With HISS, we obtain for an interstitial O2 molecule in amorphous In-Ga-Zn oxide (In:Ga:Zn = 2:1:1) (at a site beside a void where it rests at charge 0 as a triplet O2 molecule, with O bonded to In at 2.54 Å, In at 2.57 Å, and O bonded to no metal, Fermi level at the conduction band minimum, against O2 gas) (remark: a learned potential made the glass; not checked against measurements, and a related check on crystals missed; without dispersion; one site in one model; includes a lasting rearrangement of the glass) a formation energy at charge -2 of -0.98 eV.
Calculations on a-InGaZnO4:O_i (at a site where it rests at charge 0 as a peroxide ion, with O bonded to Ga at 1.85 Å, In at 2.28 Å, In at 2.29 Å, and O bonded to Zn at 1.96 Å, In at 2.22 Å, Fermi level at the conduction band minimum, against ½O2) with DD-PBE0 (remark: a learned potential made the glass; not checked against measurements, and a related check on crystals missed; one site in one model) yield a formation energy at charge 0 of 1.24 eV and a formation energy at charge -2 of -1.61 eV.
Calculations on AlHCp adsorbed on Al/Ni-terminated NiAl(110) with optB88-vdW//rev-vdW-DF2 (remark: the same calculation in rev-vdW-DF2 missed its lab check; some starts fell apart, so it may be short-lived) yield a formation energy relative to Al(s), CH4(g) and H2(g) of 4.57 eV.
With HISS, we obtain for O at an interstitial site in amorphous In-Ga-Zn oxide (In:Ga:Zn = 1:1:2 at. ratio) (at a site where it rests at charge 0 as a peroxide ion, with O bonded to Zn at 1.96 Å, In at 2.16 Å, and O bonded to Zn at 2.00 Å, Zn at 2.25 Å, Fermi level at the conduction band minimum, against ½O2) (remark: a learned potential made the glass; not checked against measurements, and a related check on crystals missed; one site in one model) a formation energy at charge 0 of 0.83 eV and a formation energy at charge -2 of -1.67 eV.